First-principles data

cubic Y2O3 (Ia-3), N on O's site next to a vacancy of O, charge 0, spin 1/2, about C1 symmetry, nucleus: Y with 4 O at 2.19 to 2.38 Å and 1 N at 2.20 Å, 3.71 Å from the atom with the most spin / PBEsol on HSE06 geometries (remark: hardly checked against measurements for such a metal; the orbital term is left out, and may be large; the isotropic part lacks core polarization) / isotropic part of the ⁸⁹Y hyperfine tensor: -16.9 MHz / anisotropic ⁸⁹Y hyperfine parameter b (A∥ = a + 2b): -3.58 MHz
amorphous SiOₓ with x = 1.75 (modelled as Si40O70), reaction Si-Si + HBr → Si-Br + H-Si of one molecule with one Si-Si bond, at one 2.35 Å bond picked as typical, with the attacked Si bonded to 3 O and 1 Si, and the leaving Si to 3 O and 1 Si at angles of 106°, 109° and 117° to the bond / r2SCAN+rVV10 (remark: the glass is a bond-switching model) / calculated HOMO–LUMO gap at Γ of the initial molecule-free cell: 4.81 eV / calculated Γ-point band gap of the supercell in the pre-reaction complex: 4.79 eV / calculated zone-centre energy gap of the cell at the reaction's saddle point: 4.34 eV / calculated supercell band gap at Γ in the product state: 4.48 eV
fluorinated m-ZrO$_{2}$($\bar{1}$11) with 18.0 F/nm², reaction Zr* + 4 F* + 3 H2O(g) → Zr vacancy + ZrF(OH)3(g) + 3 HF(g) at a top Zr atom (originally bonded to 6 F; already out on the surface, 6.4 Å from its lattice site), after surface restructuring, in a cell of 1.33 nm² / ωB97M-V//r2SCAN+rVV10 (remark: r2SCAN+rVV10 missed its lab check on which materials etch; the surface has many rebuilt forms, and lower ones may exist; the surface is metastable, as it has a lower form) / energy change of the overall reaction per etched atom: 4.13 eV
a-In–Ga–Zn–O with cation ratio In:Ga:Zn = 3:2:1, O atom (bonded to 2 In and 1 Ga; to 1 In and 2 Ga without the defect; 2.79 Å from the defect) at interstitial H (charge +1; as a hydroxyl; nearest metals In at 2.6 Å, In at 2.7 Å, In at 2.7 Å, Ga at 2.8 Å and In at 3.0 Å) / r2SCAN (remark: not checked against measurements; a learned potential made the glass; without the cell's charged background, about 0.2 eV higher per unit of positive charge; with the core hole its sign may differ) / initial-state O 1s core-level binding energy shift relative to the O average in the defect-free film: -0.38 eV / O 1s binding energy shift without final-state effects, relative to the same atom in the absence of the defect: -0.36 eV
bare Pd(111), C atom (in C6H18N3Si; bonded to 3 H and N; 4.7 Å above the adsorbate-free surface's top heavy atom; one of 5 alike) of reacted SiH(NMe2)3 (split into C6H18N3Si (on Pd) and H (on Pd)), coverage 0.95 per nm² / PBEsol ΔSCF on r2SCAN+rVV10 geometries (remark: its lab check passed, but had no case like this; other products may be lower; the hole is probably overscreened in this small cell; a charge-transfer final state, so the main line may lie higher) / C 1s core-level binding energy (CLBE, Fermi-level reference, aligned to one measured peak): 286.00 eV
gaseous GaCl2(NEtMe), name: dichloro(ethylmethylamido)gallium / binary-encounter-Bethe (BEB) theory on G0W0 levels//ωB97X-D3(BJ) (remark: not checked against measurements) / Maxwellian-averaged ionization rate coefficient at an electron temperature of 2 eV: 4.2e-16 m³/s / Maxwellian-averaged ionization rate coefficient at an electron temperature of 3 eV: 3.7e-15 m³/s / Maxwellian-averaged ionization rate coefficient at an electron temperature of 5 eV: 2.6e-14 m³/s / Maxwellian-averaged ionization rate coefficient at an electron temperature of 10 eV: 1.4e-13 m³/s
baddeleyite-type hafnium(IV) oxide, N interstitial defect complexed with a Ti dopant on a Hf site, total magnetization (μB): 0 for q = +3, 1 for q = +2, metastable minimum for q = +2 / r2SCAN (remark: it has rearranged away from the named sites; such energies were too low in their lab check) / E$_{em}$^vert (e⁻ capture, initial q = +3): 0.92 eV / vertical electron photoionization energy of the defect in charge state +2: 2.79 eV
Al(CH$_{3}$)$_{2}$Cl* → Al(CH$_{3}$)$_{2}$* + Cl* on Rh-precovered Al/Rh-terminated RhAl(110) (15.8 Rh/nm²), surface cell area 1.01 nm² / optB88-vdW//rev-vdW-DF2 (remark: the same calculation in rev-vdW-DF2 missed its lab check on clean surfaces' barriers) / E$_{TS}$ relative to the gas-phase reactant: -2.16 eV / transition-state destabilization relative to the clean surface, both energies referenced to the gas (positive = less stable): -0.71 eV
Si vacancy near the SiO$_{2}$ interface with fully relaxed (001)-oriented Si$_{0.5}$Ge$_{0.5}$, 0.8 Å into the Si0.5Ge0.5 from interface 2, at a site bonded to 1 Ge + 2 O + 1 Si / HISS (remark: one site in one model; the defect moves or rebonds away from this site; the same calculation in HSE06 missed its lab check) / E$_{t}$ − E$_{v}$ (0/-1), Si$_{0.5}$Ge$_{0.5}$: 0.42 eV / E$_{t}$ − E$_{v}$ (-1/-2), Si$_{0.5}$Ge$_{0.5}$: 0.97 eV
adsorbed CH$_{3}$CHO on the Al/Cu-terminated (001) facet of the η2 phase of CuAl (lattice parameters a > c > b) / rev-vdW-DF2 (remark: this method missed its lab check on binding energies) / free energy of adsorption with harmonic vibrational contributions at 200 °C and 10 Pa: -0.60 eV / free energy of adsorption with harmonic vibrational contributions at 300 °C and 10 Pa: -0.33 eV / free energy of adsorption with harmonic vibrational contributions at 400 °C and 10 Pa: -0.07 eV
4H-carborundum, Si interstitial, 4H polytype, charge +1, spin 1/2, about C1 symmetry, nucleus: C with 5 Si at 1.86 to 2.04 Å, 2.0 Å from the atom with the most spin / r2SCAN on HSE06 geometries (remark: this charge is never the stable one; probably depends on the cell's size; sensitive to the k-mesh) / atomic spin population (Voronoi partitioning): 0.026 electrons
β-Si$_{3}$N$_{4}$(0001) with NH$_{2}$ and NH coverages of 6.0 and 6.0 nm⁻², band of the antisymmetric Si-N stretch of N bonded to Hf and two Si (one mode per cell) at the reacting site after the step N-H* + N-Hf(NH2)3* → (N)2Hf(NH2)2* + NH3 (earlier: HfCl4 binds at N-H and loses Cl as HCl, then NH3 replaces the grafted group's Cl with NH2, releasing HCl (three times)), cell area 1.5 nm² / r2SCAN+rVV10 (remark: not checked against measurements; the product may have lower forms) / infrared band strength per cell for out-of-plane polarisation: 36 km/mol
gaseous ZrCl3(OiPr), name: trichloro(isopropoxo)zirconium / G0W0@ωB97X-D3(BJ)//ωB97X-D3(BJ) (remark: not checked against measurements) / E$_{B}$ of occupied level 13 (numbered from the HOMO, degenerate levels grouped): 17.1 eV / E$_{B}$ of occupied level 14 (numbered from the HOMO, degenerate levels grouped): 20.0 eV / E$_{B}$ of occupied level 15 (numbered from the HOMO, degenerate levels grouped): 23.1 eV / E$_{B}$ of occupied level 16 (numbered from the HOMO, degenerate levels grouped): 24.3 eV / E$_{B}$ of occupied level 17 (numbered from the HOMO, degenerate levels grouped): 25.0 eV / E$_{B}$ of occupied level 18 (numbered from the HOMO, degenerate levels grouped): 30.8 eV
amorphous indium zinc oxide with an atomic In:Zn ratio of 5:1, In atom (bonded to 5 O and 1 H; to 5 O without the defect; 2.36 Å from the defect) at interstitial H (charge -1; as H on metal; nearest metals Zn at 1.7 Å, In at 2.2 Å, In at 2.4 Å, Zn at 3.1 Å and In at 3.1 Å) / HSE06 on r2SCAN geometries (remark: such values missed their lab check, which had only other elements; a learned potential made the glass; usually not the lowest form at this charge; includes a lasting rearrangement of the glass; the sign means little, as η is near 1) / ¹¹⁵In quadrupolar coupling constant C_Q: 236 MHz
Ga:CdS in the wurtzite (P6₃mc) structure at [Ga] = 5.5×10²⁰ cm⁻³, i.e. 2.78% of the Cd sites, ordered doping with neutral centers, lattice parameters constrained to undoped r2SCAN+rVV10 values, excluding spin-orbit coupling / r2SCAN (remark: not checked against measurements) / impurity potential seen by electrons 0.85 eV from E$_{C}$ at a crystal momentum transfer of 0.47 Å⁻¹ (rms matrix element × V$_{cell}$): 160 eV Å³
N DB with three Ga back bonds near the HfO$_{2}$/(0001) GaN interface, 1.1 Å into the GaN from interface 2, the N face, (000-1), of GaN against HfO2, total charge +1, reaction: N-H + H on an anion → bare N + H2 / HISS (remark: one path at one site in one model; the bonds that change differ from those named; may include a change elsewhere in the stack; more than one step, with one saddle converged; a lower spin state wasn't relaxed; not checked against measurements) / transition-state energy relative to an isolated neutral dangling bond, gas-phase H$_{2}$ and a hole at the valence-band maximum of GaN: 0.82 eV
intragranular diffusion of C in bulk Ru / r2SCAN+rVV10 (remark: the same calculation in r2SCAN missed its lab check) / activation energy for diffusion (including any defect formation energy): 1.49 eV
a-In–Ga–Zn–O with cation ratio In:Ga:Zn = 1:3:6, Zn atom (bonded to 4 O at 1.94 to 2.04 Å), defect-free, melt-quenched sample 7 / r2SCAN (remark: such values missed their lab check; a learned potential made the glass) / ⁶⁷Zn quadrupolar coupling constant C_Q: 22.4 MHz / asymmetry parameter of the nuclear quadrupole interaction: 0.72
adsorbate-free wurtzite-structure ZnO(10$\bar{1}$0), ordered monolayer of the thiol C11H22S (R-SH → RS* + H*, R = undec-10-enyl, H* on a surface anion), 4.47 molecules per square nanometre, with 3 in the computational cell / rev-vdW-DF2 (remark: this kind of calculation missed its lab check; such changes were mostly too negative) / ΔΦ (vacuum level shift, no band bending): -0.43 eV
CH$_{3}$NH* dissociation to CH$_{2}$NH* + H* at the (111) surface of platinum / rev-vdW-DF2 (remark: not checked against measurements) / reaction energy with each species adsorbed separately: -0.23 eV
gaseous Re(NH2), name: amidorhenium / G0W0@ωB97X-D3(BJ)//ωB97X-D3(BJ) (remark: not checked against measurements) / E$_{B}$ of occupied level 1 (numbered from the HOMO, degenerate levels grouped): 6.7 eV / E$_{B}$ of occupied level 2 (numbered from the HOMO, degenerate levels grouped): 8.0 eV / E$_{B}$ of occupied level 3 (numbered from the HOMO, degenerate levels grouped): 8.8 eV / E$_{B}$ of occupied level 4 (numbered from the HOMO, degenerate levels grouped): 9.4 eV / E$_{B}$ of occupied level 5 (numbered from the HOMO, degenerate levels grouped): 10.3 eV / E$_{B}$ of occupied level 6 (numbered from the HOMO, degenerate levels grouped): 11.5 eV
bare rutile SnO$_{2}$(110), ordered monolayer of the phosphonic acid C12H11O3P (R-PO(OH)2 → RPO3H* + H*, R = biphenyl-4-yl, H* on a surface anion), 3.11 molecules per square nanometre, with 2 in the computational cell / BEEF-vdW on rev-vdW-DF2 geometries (remark: not checked against measurements; sensitive to the slab's thickness; a proton has passed between the heads, so the equation gives their average form) / energy of reaction per attached molecule starting from the unfunctionalised substrate and the gas (negative if downhill): -3.22 eV
N-doped amorphous Ga-Zn-O (one N_O, Ga:Zn = 2:1), in place of an O atom that had two Ga neighbors at 1.80 and 1.84 Å and one Zn neighbor at 2.13 Å / r2SCAN (remark: a learned potential made the glass; not checked against measurements, and a related check on crystals missed; a single hole may be bound too weakly; one site in one model; includes a lasting rearrangement of the glass) / effective U parameter (correlation energy): 0.29 eV
Y at the Σ17 (530)[001] STGB in bcc Mo, area per solute atom of 0.87 nm² / r2SCAN (remark: not checked against measurements) / surface segregation energy from a substitutional site in bulk Mo, solute left at its as-cleaved site (negative if bound): -2.62 eV
luzonite Ga3AlAs4 (P-43m), Li on Ga's site, an ordered alloy / r2SCAN with HSE06 band edges / (-1/-2) thermodynamic transition level above the valence band edge: 0.36 eV / (-1/-2) thermodynamic transition level below the conduction band edge: 1.32 eV
an O vacancy with added 2 F near the interface of amorphous HfO2 on amorphous InGa3Zn2O8, 0.1 Å into the amorphous HfO2 from interface 2 / TASK (remark: one site in one model; a metastable level in HSE06; the glass itself may hold the carrier; includes a wider rearrangement of the stack; involves a charge at which the stack's own anions bond to each other; the same calculation in HSE06 missed its lab check) / E$_{t}$ − E$_{v}$ (+2/+1), a-InGa$_{3}$Zn$_{2}$O$_{8}$: 0.11 eV
amorphous In-Ga-Zn oxide (In:Ga:Zn = 3:1:2), O atom (bonded to 1 In and 2 Zn; 3.57 Å from the defect) at an O vacancy with one H 2.8 Å away (charge -1; as H on metal; the missing O was bonded to 1 In, 1 Ga and 2 Zn; the metals nearest to the vacant site are Ga at 1.5 Å, In at 1.8 Å, Zn at 2.7 Å, Zn at 2.9 Å and Zn at 3.0 Å) / HSE06 on r2SCAN geometries (remark: such values missed their lab check; a learned potential made the glass; it may ionize in a larger cell; metals trap two of the electrons, and in HSE06 such forms are almost never as stable as charge +1) / ¹⁷O quadrupole coupling constant (C_Q): 4.26 MHz
Sn substituting for Ta in amorphous Ni$_{50}$Ta$_{50}$, average over sites / r2SCAN (remark: not checked against measurements; a learned potential made the glass; only 2 sites gave a value) / substitution energy with bulk Sn and bulk Ta as reference states: 0.05 eV
bixbyite In2O3 (Ia-3), Hf on In's site next to interstitial F, charge +1, spin 1/2, on the In site with 6 O at a mean 2.19 Å, about C1 symmetry, nucleus: In with 6 O at 2.09 to 2.23 Å, 2.13 Å from the atom with the most spin / DD-PBE0 on HSE06 geometries (remark: a lower, rearranged state exists; the isotropic part lacks core polarization) / indium-115 isotropic HFC constant: -88.8 MHz / ¹¹⁵In anisotropic HF coupling A$_{aniso}$ (A∥ = A$_{iso}$ + 2A_aniso): -2.19 MHz
amorphous indium gallium oxide with an atomic In:Ga ratio of 1:2, O atom (bonded to 3 Ga at 1.87 to 2.09 Å), defect-free, melt-quenched sample 4 / r2SCAN (remark: such values missed their lab check; a learned potential made the glass) / ¹⁷O quadrupole coupling constant (C_Q): 3.66 MHz / asymmetry parameter of the nuclear quadrupole interaction: 0.72
[SiO(C$_{6}$H$_{5}$O)(OH)$_{2}$]- (solvent: water), tetrahedral, singlet, ligand bound by 1 phenolic O; ligand, in any protonation state: phenolate / B3LYP-D4/C-PCM with no outer waters / max. harmonic vib. freq.: 3819 cm⁻¹
Ruddlesden-Popper Sr4Ti3O10 with 2 Zr for Ti in 2 formula units, lowest arrangement found, stress-free, space group P21/c, the ideal Ruddlesden-Popper cell's axes a ≤ b, single domain at 0 K and fixed strain / PBEsol (remark: the same calculation in r2SCAN+rVV10 missed its lab check; the Ruddlesden-Popper cell can't hold tilts that may lower it; functionals disagree over twofold along one direction) / ⟨ε$_{s}$⟩: 62.4 / total (electronic + ionic) dielectric constant along a: 79.4 / b-axis static k value: 79.4 / ε$_{c}$(0): 28.3